DFT results

TiNbMoZn (P4mm, no. 99) | HSE | formation energy from the elements -0.1 eV/atom
Ti4WCo3 (P4/mmm, no. 123) | r2SCAN+rVV10 | formation energy from the elements -0.2 eV/atom
Sr4ZnAu (P4/mmm, no. 123) | rev-vdW-DF2 | formation energy from the elements -0.3 eV/atom
NbMnTe4 (P2/m) | HSE (remark: doubtful: it includes the strain energy of another functional's geometry) | formation energy from the elements -0.4 eV/atom
In2Al2P3As (R3m, no. 160) | GGA-PBEsol | formation energy from the elements -0.3 eV/atom
La6As2SbBiP2 (C2/m, no. 12) | r²SCAN | formation energy from the elements -1.6 eV/atom
Zr4Au3In (P4/mmm, no. 123) | LDA | formation energy from the elements -0.5 eV/atom
In3GaP2As2 (P3m1) | r²SCAN | formation energy from the elements -0.4 eV/atom
BaPdHgGa (R3m, no. 160) | N12 | formation energy from the elements -0.4 eV/atom
BiSeCl (P63mc, no. 186) | vdW-DF-cx | formation energy from the elements -0.8 eV/atom
HfVPtS6 (P3m1, no. 156) | r²SCAN (remark: doubtful: it includes the strain energy of another functional's geometry) | formation energy from the elements -1.1 eV/atom
MgSc2Pd3 (P4/mmm, no. 123) | r²SCAN | formation energy from the elements -0.9 eV/atom
NaSr2AcTe2Se2 (P2/m) | HSE | formation energy from the elements -1.9 eV/atom
RbSnH2 (C2) | BEEF-vdW | formation energy from the elements -0.1 eV/atom
In3PS3 (Cm, no. 8) | r²SCAN | formation energy from the elements -0.6 eV/atom
TiIr2Ga (P4/mmm, no. 123) | HSE (remark: doubtful: it includes the strain energy of another functional's geometry) | formation energy from the elements -0.9 eV/atom